Computed values

Crystal & Space group & Case & Functional & Remark & Result \\
\hline
loss of Br⁻ from gaseous AsCl2Br⁻ to give AsCl2 & - & - & ωB97M-V//ωB97X-D3(BJ) & not checked against measurements & dissociation energy D_0 1.14 eV \\
Si_Zn-H complex near the a-Al2O3/a-InGaZn4O7 interface & - & at a depth of 2.6 Å in amorphous InGaZn4O7 from interface 1 & HISS & one site in one model; includes a wider rearrangement of the stack; not checked against measurements & passivation reaction energy referenced to H2 molecules, with the Fermi level at mid-gap of amorphous InGaZn4O7 (negative = exothermic) -1.17 eV \\
dissociation of adsorbed SiH3N(C(CH3)(NCH(CH3)2))(CH(CH3)2) into adsorbed iPr-amd and adsorbed SiH3 on Co/Si-terminated CoSi(100) & - & iPr-amd: N,N'-diisopropylacetamidinate & harmonic transition-state theory on optB88-vdW//rev-vdW-DF2 & the same calculation in rev-vdW-DF2 missed its lab check on barriers; a lower path, on which other bonds change too, may exist; it probably has a faster way to split & log10 of the forward rate coefficient in s⁻¹ at 200 °C -4.2; log10 of the forward rate coefficient in s⁻¹ at 300 °C -1.3; log10 of the forward rate coefficient in s⁻¹ at 400 °C 0.7; log10(k_rev/s⁻¹) at 300 °C, per site at unit coverages -5.7; log₁₀ of the surface reaction probability per collision from the gas phase at 300 °C -0.2 \\
layered hexagonal (held flat) Al0.75Sc0.25N with B on 8.33% of the cation sites & - & clamped to the wurtzite phase's (0001) plane at +2% biaxial strain, one quasi-random Al32Sc12B4N48 cell & r2SCAN+rVV10 & - & effective coordination number of aluminum 3.9; average length of bonds to Al 1.912 Å; effective coordination number of boron 2.9; average length of bonds to B 1.537 Å; effective coordination number of scandium 4.5; average length of bonds to Sc 2.090 Å \\
homogeneous gas reaction TiI4 + SiCl2 → Ti(SiCl2I)I3 (bond insertion) & - & - & ωB97M-V on a saddle from the learned potential OrbMol-v2 & not checked against measurements; DFT didn't confirm this saddle & TS electronic energy relative to the isolated reactants (singlet surface, step 1 of 2) -19.5 kJ mol⁻¹; TS electronic energy relative to the isolated reactants (singlet surface, step 2 of 2) -77.3 kJ mol⁻¹ \\
W_Ga-H complex near the a-HfO2/a-InGa3Zn2O8 interface & - & at a depth of 1.5 Å in amorphous InGa3Zn2O8 from interface 1 & HSE & one site in one model; includes a wider rearrangement of the stack; binding against interstitial H probably comes from the glass's unlike sites, not an attraction; not checked against measurements & hydrogen binding energy with respect to interstitial H 4.9 Å into amorphous InGa3Zn2O8 (positive = bound), Fermi level in the middle of the amorphous InGa3Zn2O8 band gap 0.74 eV \\
(2×1) reconstruction of clean Si(001) & - & band of the symmetric stretch of H bonded to two Si (one mode per cell) at the reacting site after the step Si2H6(g) → Si2H5* + H* (at the two atoms of one dimer (bare Si and bare Ge)), 2.4 nm² supercell & GGA-PBEsol & not checked against measurements; the product may have lower forms & infrared band strength per cell for out-of-plane polarisation 12 km/mol \\
ZnInGaO4 & R3m & Sc on Ga's site, ordered model, neutral, 1e20 defects/cm³, averaged over directions & PBEsol (partly with r2SCAN force constants) + T-matrix and Boltzmann transport & the same calculation in r2SCAN missed its lab check; the real, disordered material conducts heat much less well; probably a little high, from the phonon mesh & reduction in lattice thermal conductivity at 300 K 2.1 %; 1/κ_defective − 1/κ_pristine at 300 K 0.94 m K/kW \\
amorphous gallium zinc oxide with an atomic Ga:Zn ratio of 1:1 & - & O vacancy holding one H (charge 0; as H on metal; the missing O was bonded to 2 Ga and 1 Zn; nearest metals Zn at 1.8 Å, Ga at 1.9 Å, Zn at 2.5 Å, Ga at 2.8 Å and Ga at 3.3 Å) & r²SCAN & not checked against measurements; a learned potential made the glass; this form is never the stable one in HSE06 & rms EPR linewidth ΔB_rms (whole pattern, In, Ga and H hyperfine structure) 104.8 mT; root-mean-square width of the entire electron spin resonance spectrum arising from indium, gallium and hydrogen hyperfine interactions (neglecting the nucleus that broadens it most) 1.8 mT; effective fraction of the ~160-atom cell over which the spin is delocalised (participation ratio) 0.033 \\
amorphous SiO2 bearing 4.1 OH groups per square nanometer & - & C atom (in a molecule with no bond to the surface; bonded to 2 H and 2 C; C-C 1.48 to 1.52 Å) of intact adsorbed butanal, at a coverage of 0.69/nm² & r2SCAN ΔSCF on r2SCAN+rVV10 geometries & not checked against measurements; one small patch, and a learned potential made the glass; the surface is metastable, as it has a lower form; at best metastable, as a reacted form is lower & core-level C 1s binding-energy shift (relative to C bonded to 2 H and 2 C in gaseous butanal, 1.50 and 1.52 Å from its heavy neighbours) -0.26 eV; initial-state part of the C 1s shift (relative to C bonded to 2 H and 2 C in gaseous butanal, 1.50 and 1.52 Å from its heavy neighbours) 0.52 eV; final-state (screening) part of the C 1s shift (relative to C bonded to 2 H and 2 C in gaseous butanal, 1.50 and 1.52 Å from its heavy neighbours) -0.78 eV \\
amorphous In-Ga-Zn oxide (In:Ga:Zn = 1:1:4) & - & O atom (neighbours Ga at 1.90 Å (which has 4 O), Zn at 1.94 Å (4 O), Zn at 1.98 Å (3 O), Zn at 2.06 Å (4 O); 3.45 Å from the defect) at an O vacancy (charge 0; the missing O was bonded to 4 Zn; nearest metals Zn at 1.5 Å, Zn at 1.8 Å, Zn at 1.9 Å, Zn at 2.8 Å and Zn at 3.3 Å), 1 eV broadening, energy scale calibrated to ZnO's measured peak & LAK with a full core hole on r2SCAN geometries & such values missed their lab check; a learned potential made the glass & O K-edge onset energy (σ = 0.25 Mb) 532.33 eV; center of mass of the O K-edge XAS spectrum between 528 and 548 eV 538.62 eV; O K-edge absorption peak energy (single peak) 537.2 eV \\
second intermediate in the aqueous oxidation of the Si-Ge bond of SiH(OH)2-GeH3 (a cluster model of SiGe) by H2O2 & - & 3 further explicit waters, etchant at 1 mol/L, multistep oxidation; at this point: adduct & B3LYP-D4/C-PCM & - & Si(central)–Ge(leaving) bond length 2.401 Å \\
vacuum-separated ZrO2 (011) slab containing 3 cation planes and constructed from the nonpolar orthorhombic structure (space group Pbcn) & - & bare slab, Miller indices for a 5.0 × 5.6 × 5.2 Å cell & r2SCAN+rVV10 & not checked against measurements; the Pbcn crystal isn't quite a minimum; the film left that phase as it relaxed, and what it became depends on the search & ⟨M–O⟩ bond length of 2-coordinated surface O atoms 1.97 Å; mean Bader charge qB of μ_2-O at the surface -1.25 e; ⟨M–O⟩ bond length of 3-coordinated surface O atoms 2.11 Å; mean Bader charge qB of μ_3-O at the surface -1.32 e \\
dissociative electron ionisation of an isolated SnOCl2 molecule into SnCl2⁺, atomic oxygen and 2 outgoing electrons & - & - & PBE0-D3(BJ)//ωB97X-D3(BJ) & not checked against measurements & thermochemical threshold at 0 K 12.02 eV \\
H-terminated Si(001)-(2×1) & - & reaction H* + H* → H2(g) (recombinative desorption) at neighbouring atoms of two dimers in one row (Ge-H and Ge-H), surface cell area 2.36 nm² & transition-state theory on rev-vdW-DF2//r2SCAN+rVV10 & r2SCAN+rVV10 missed its lab check on barriers & common logarithm of the reaction rate constant over the barrier (s⁻¹) at T = 400 °C 4.1; common logarithm of the reaction rate constant over the barrier (s⁻¹) at T = 600 °C 6.5; common logarithm of the reaction rate constant over the barrier (s⁻¹) at T = 800 °C 7.9; common logarithm of the reaction rate constant over the barrier (s⁻¹) at T = 1000 °C 8.9 \\
gaseous SiF4(NMe3) & - & name: tetrafluoro(trimethylamine)silicon & ωB97M-V//ωB97X-D3(BJ) & the ion is at best metastable & Si-centred 3s character of the orbital holding the additional electron in the fragmented anion 35 %; Si-centred 3p character of the orbital holding the additional electron in the fragmented anion 25 %; F-centred 2p character of the orbital holding the additional electron in the fragmented anion 20 %; fraction of the fragmented anion's excess-electron orbital lying outside the occupied free-atom shells 12 %; root-mean-square (RMS) radius of the attached electron's orbital in the fragmented anion 1.9 Å \\